Formula & Symmetry & System & Method & Remark & Isotropic part of the ²⁹Si hyperfine tensor [MHz] & b(²⁹Si) (A∥ = a + 2b) [MHz] \\
\hline
c-Si & - & H in an interstitial position next to a substitutional Au impurity, charge +1, spin 1/2, about C1 symmetry, nucleus: Si with 4 Si at 2.34 to 2.36 Å, 6.05 Å from the atom with the most spin & PBEsol on HSE06 geometries & the isotropic part lacks core polarization & -13.2 & -4.26 \\
4H-SiC & P6₃mc, hexagonal & O atom occupying a C lattice site next to a N atom occupying a C lattice site, 4H polytype, charge 0, spin 1/2, on the hexagonal site of C and the quasi-cubic site of C, about Cs symmetry, nucleus: Si with 3 C at 1.86 to 2.00 Å and 1 Si at 2.47 Å, 2.47 Å from the atom with the most spin & r2SCAN on HSE06 geometries & this charge is never the stable one; the isotropic part lacks core polarization & -17.7 & -1.88 \\
alpha-quartz SiO₂ & - & interstitial O next to interstitial O, charge -1, spin 1/2, about C1 symmetry, nucleus: Si with 5 O at 1.63 to 2.03 Å, 2.03 Å from the atom with the most spin & r2SCAN on HSE06 geometries & the isotropic part lacks core polarization & 5.52 & -0.75 \\
beta-Si₃N₄ & - & Ta atom occupying a Si lattice site, charge 0, spin 1/2, about Cs symmetry, nucleus: Si with 4 N at 1.69 to 1.74 Å, 3.04 Å from the atom with the most spin, mean of 2 alike & PBEsol on HSE06 geometries & the isotropic part lacks core polarization & -54.3 & -2.98 \\
HfSiO4 & I41/amd & N on O's site next to interstitial H, charge -1, spin 1/2, about C1 symmetry, nucleus: Si with 4 O at 1.61 to 1.63 Å, 3.68 Å from the atom with the most spin & DD-PBE0 on HSE06 geometries & this charge is never the stable one; the isotropic part lacks core polarization & -1.43 & -1.06 \\